Computed values

At the PBEsol ΔSCF on r2SCAN+rVV10 geometries level, an F atom (in a molecule with no bond to the surface; bonded to C; F-C 1.36 Å; one of 2 alike) of intact adsorbed hexafluorobutadiene on amorphous SiO2 with 4.1 OH per nm² (coverage 0.69 per nm²) (remark: not checked against measurements; one small patch, and a learned potential made the glass; the surface is metastable, as it has a lower form) shows a F 1s CLS (ref. F bonded to C in C₄F₆ gas, heavy-neighbour distance 1.35 Å) of -0.73 eV.
According to HSE06 ΔSCF on r2SCAN geometries, the complex formed by substitutional fluorine on the oxygen site and an interstitial hydrogen atom (F_{O}–Hᵢ) in alpha-Al₂O₃ (charge -2, atom: F with 2 Al at 1.71 to 1.83 Å and 1 O at 2.22 Å, part of the defect) (remark: such values missed their lab check, which had only other elements) has a F 1s BE shift referenced to the fluorine-on-oxygen defect with charge +1 of -3.51 eV.